DFT results

compound	symmetry	method	remark	formation energy referenced to the I-42d phases of AgGaS2 and AgGaSe2 [meV/atom]
Ag2Ga2SeS3	C2	revTPSS	doubtful: it includes the strain energy of another functional's geometry	2.436